Simulation summary

amorphous In-Ga oxide (In:Ga = 3:1), In atom (bonded to 6 O and 1 H; to 6 O without the defect; 2.07 Å from the defect) at an O vacancy holding two H (charge +2; as one H on metal and a hydroxyl; the missing O was bonded to 3 In and 1 Ga; nearest metals In at 2.1 Å, Ga at 2.2 Å, In at 2.2 Å, In at 2.5 Å and In at 3.4 Å); r2SCAN (remark: not checked against measurements; a learned potential made the glass; without the cell's charged background, about 0.2 eV higher per unit of positive charge; with the core hole its sign may differ); initial-state In 1s binding-energy shift (relative to its element's mean in the defect-free film): 0.66 eV; initial-state In 1s binding-energy shift (relative to the same atom without the defect): 0.70 eV
amorphous In-Zn-O with In:Zn = 5:1, In atom (bonded to 5 O; 2.87 Å from the defect) at interstitial H (charge -1; as a hydroxyl; nearest metals In at 2.4 Å, Zn at 2.5 Å, In at 2.7 Å, In at 2.9 Å and In at 2.9 Å); r2SCAN (remark: not checked against measurements; a learned potential made the glass; it may ionize in a larger cell; metals trap two of the electrons, and in HSE06 such forms are almost never as stable as charge +1; without the cell's charged background, about 0.2 eV higher per unit of positive charge; with the core hole its sign may differ); initial-state In 1s binding-energy shift (relative to its element's mean in the defect-free film): 0.26 eV; initial-state In 1s binding-energy shift (relative to the same atom without the defect): 0.06 eV
amorphous In2O3, In atom (bonded to 5 O; 2.22 Å from the defect) at an O vacancy (charge +2; the missing O was bonded to 3 In; nearest metals In at 2.2 Å, In at 2.3 Å, In at 2.4 Å, In at 3.1 Å and In at 3.2 Å); r2SCAN (remark: not checked against measurements; a learned potential made the glass; without the cell's charged background, about 0.2 eV higher per unit of positive charge; with the core hole its sign may differ); initial-state In 1s binding-energy shift (relative to its element's mean in the defect-free film): 0.29 eV; initial-state In 1s binding-energy shift (relative to the same atom without the defect): 0.43 eV
amorphous In-Zn-O with In:Zn = 2:1, In atom (neighbours O at 2.08, 2.12, 2.15 and 2.15 Å; H at 1.85 Å; nearest metal Zn at 3.13 Å; 1.85 Å from the defect) at an O vacancy holding two H (charge 0; as two H on metals; the missing O was bonded to 2 In and 2 Zn; nearest metals Zn at 2.1 Å, In at 2.3 Å, In at 2.5 Å, In at 3.0 Å and Zn at 3.3 Å); r2SCAN (remark: not checked against measurements; a learned potential made the glass; includes a lasting rearrangement of the glass; with the core hole its sign may differ); initial-state In 1s binding-energy shift (relative to its element's mean in the defect-free film): 0.20 eV; initial-state In 1s binding-energy shift (relative to the same atom without the defect): 0.36 eV
amorphous In-Zn-O with In:Zn = 1:1, In atom (bonded to 6 O; 3.93 Å from the defect) at an O vacancy with one H 2.3 Å away (charge -1; as H on metal; the missing O was bonded to 1 In and 3 Zn; the metals nearest to the vacant site are In at 1.5 Å, Zn at 1.7 Å, Zn at 1.9 Å, Zn at 2.4 Å and Zn at 3.4 Å); r2SCAN (remark: not checked against measurements; a learned potential made the glass; it may ionize in a larger cell; metals trap two of the electrons, and in HSE06 such forms are almost never as stable as charge +1; without the cell's charged background, about 0.2 eV higher per unit of positive charge; with the core hole its sign may differ); initial-state In 1s binding-energy shift (relative to its element's mean in the defect-free film): 0.09 eV; initial-state In 1s binding-energy shift (relative to the same atom without the defect): -0.01 eV
a-InGaZnO (In:Ga:Zn = 3:1:1), In atom (bonded to 6 O; 3.92 Å from the defect) at an O vacancy (charge 0; the missing O was bonded to 3 In and 1 Zn; nearest metals In at 1.8 Å, In at 2.1 Å, Zn at 2.4 Å, In at 2.4 Å and Ga at 2.9 Å); r2SCAN (remark: not checked against measurements; a learned potential made the glass; with the core hole its sign may differ); initial-state In 1s binding-energy shift (relative to its element's mean in the defect-free film): 0.08 eV; initial-state In 1s binding-energy shift (relative to the same atom without the defect): 0.25 eV
a-InGaZnO (In:Ga:Zn = 2:1:3), In atom (bonded to 5 O; to 6 O without the defect; 2.62 Å from the defect) at an O vacancy (charge 0; the missing O was bonded to 3 In; nearest metals In at 1.9 Å, In at 2.0 Å, In at 2.6 Å, Ga at 2.7 Å and Ga at 3.2 Å); r2SCAN (remark: not checked against measurements; a learned potential made the glass; with the core hole its sign may differ); initial-state In 1s binding-energy shift (relative to its element's mean in the defect-free film): 0.10 eV; initial-state In 1s binding-energy shift (relative to the same atom without the defect): 0.24 eV
amorphous In-Ga-Zn oxide (In:Ga:Zn = 10:1:1), In atom (with a share of the trapped electrons; neighbours O at 2.16, 2.18 and 2.19 Å; nearest metal In at 3.20 Å; 1.82 Å from the defect) at an O vacancy (charge 0; the missing O was bonded to 4 In; nearest metals In at 1.8 Å, In at 2.0 Å, In at 2.4 Å, In at 2.7 Å and In at 3.9 Å); r2SCAN (remark: not checked against measurements; a learned potential made the glass; with the core hole its sign may differ); initial-state In 1s binding-energy shift (relative to its element's mean in the defect-free film): 0.42 eV; initial-state In 1s binding-energy shift (relative to the same atom without the defect): 0.26 eV
amorphous In-Ga-O with In:Ga = 1:2, In atom (bonded to 5 O; 2.81 Å from the defect) at interstitial H (charge -1; as a hydroxyl; nearest metals Ga at 2.5 Å, Ga at 2.5 Å, Ga at 2.5 Å, Ga at 2.6 Å and In at 2.8 Å); r2SCAN (remark: not checked against measurements; a learned potential made the glass; metals trap two of the electrons, and in HSE06 such forms are almost never as stable as charge +1; includes a lasting rearrangement of the glass; without the cell's charged background, about 0.2 eV higher per unit of positive charge; with the core hole its sign may differ); initial-state In 1s binding-energy shift (relative to its element's mean in the defect-free film): 0.21 eV; initial-state In 1s binding-energy shift (relative to the same atom without the defect): 0.15 eV
amorphous In-Ga-Zn oxide (In:Ga:Zn = 2:3:1), In atom (bonded to 6 O; 2.40 Å from the defect) at interstitial H (charge -1; as a hydroxyl; nearest metals Ga at 2.1 Å, Ga at 2.3 Å, In at 2.4 Å, Zn at 2.7 Å and Zn at 3.2 Å); r2SCAN (remark: not checked against measurements; a learned potential made the glass; the structure isn't a minimum in HSE06; metals trap two of the electrons, and in HSE06 such forms are almost never as stable as charge +1; without the cell's charged background, about 0.2 eV higher per unit of positive charge; with the core hole its sign may differ); initial-state In 1s binding-energy shift (relative to its element's mean in the defect-free film): -0.18 eV; initial-state In 1s binding-energy shift (relative to the same atom without the defect): 0.07 eV
amorphous In-Zn-O with In:Zn = 1:3, In atom (bonded to 6 O; 3.69 Å from the defect) at interstitial H (charge -1; as H on metal; nearest metals Zn at 1.6 Å, Zn at 1.7 Å, Zn at 2.0 Å, Zn at 2.6 Å and Zn at 3.4 Å); r2SCAN (remark: not checked against measurements; a learned potential made the glass; usually not the lowest form at this charge; without the cell's charged background, about 0.2 eV higher per unit of positive charge; with the core hole its sign may differ); initial-state In 1s binding-energy shift (relative to its element's mean in the defect-free film): 0.11 eV; initial-state In 1s binding-energy shift (relative to the same atom without the defect): 0.05 eV
low-density amorphous structure of InGaZnO4 at 4.75 grams per cubic centimetre, In atom (bonded to 6 O; to 5 O without the defect; 3.97 Å from the defect) at an O vacancy (charge +2; the missing O was bonded to 2 In and 1 Ga; nearest metals Ga at 2.1 Å, In at 2.3 Å, In at 3.2 Å, In at 3.2 Å and Zn at 4.0 Å); r2SCAN (remark: not checked against measurements; a learned potential made the glass; includes a lasting rearrangement of the glass; without the cell's charged background, about 0.2 eV higher per unit of positive charge; with the core hole its sign may differ); initial-state In 1s binding-energy shift (relative to its element's mean in the defect-free film): 0.49 eV; initial-state In 1s binding-energy shift (relative to the same atom without the defect): 0.33 eV
amorphous In-Ga-Zn oxide (In:Ga:Zn = 3:2:1), In atom (bonded to 6 O; 3.64 Å from the defect) at interstitial H (charge -1; as H on metal; nearest metals Ga at 1.7 Å, In at 2.1 Å, In at 2.1 Å, In at 2.9 Å and Ga at 3.2 Å); r2SCAN (remark: not checked against measurements; a learned potential made the glass; usually not the lowest form at this charge; without the cell's charged background, about 0.2 eV higher per unit of positive charge; with the core hole its sign may differ); initial-state In 1s binding-energy shift (relative to its element's mean in the defect-free film): 0.16 eV; initial-state In 1s binding-energy shift (relative to the same atom without the defect): -0.05 eV
amorphous In-Ga oxide (In:Ga = 2:1), In atom (with a share of the trapped electrons; neighbours O at 2.08, 2.25, 2.28, 2.28 and 2.29 Å; nearest metal In at 3.01 Å; 2.08 Å from the defect) at an O vacancy (charge 0; the missing O was bonded to 3 In and 1 Ga; nearest metals In at 2.0 Å, In at 2.1 Å, In at 2.1 Å, Ga at 2.3 Å and Ga at 4.0 Å); r2SCAN (remark: not checked against measurements; a learned potential made the glass; it may ionize in a larger cell; with the core hole its sign may differ); initial-state In 1s binding-energy shift (relative to its element's mean in the defect-free film): 0.30 eV; initial-state In 1s binding-energy shift (relative to the same atom without the defect): 0.25 eV
a-InGaZnO (In:Ga:Zn = 3:1:2), In atom (bonded to 6 O; 2.69 Å from the defect) at interstitial H (charge -1; as a hydroxyl; nearest metals Ga at 2.3 Å, Zn at 2.6 Å, In at 2.7 Å, Ga at 2.8 Å and In at 2.8 Å); r2SCAN (remark: not checked against measurements; a learned potential made the glass; it may ionize in a larger cell; metals trap two of the electrons, and in HSE06 such forms are almost never as stable as charge +1; without the cell's charged background, about 0.2 eV higher per unit of positive charge; with the core hole its sign may differ); initial-state In 1s binding-energy shift (relative to its element's mean in the defect-free film): -0.05 eV; initial-state In 1s binding-energy shift (relative to the same atom without the defect): 0.17 eV
a-InGaZnO (In:Ga:Zn = 4:1:1), In atom (bonded to 6 O; to 5 O without the defect; 2.66 Å from the defect) at an O vacancy (charge +2; the missing O was bonded to 2 In and 1 Ga; nearest metals In at 2.0 Å, Ga at 2.1 Å, In at 2.7 Å, Zn at 3.1 Å and Ga at 3.1 Å); r2SCAN (remark: not checked against measurements; a learned potential made the glass; without the cell's charged background, about 0.2 eV higher per unit of positive charge; with the core hole its sign may differ); initial-state In 1s binding-energy shift (relative to its element's mean in the defect-free film): 0.49 eV; initial-state In 1s binding-energy shift (relative to the same atom without the defect): 0.22 eV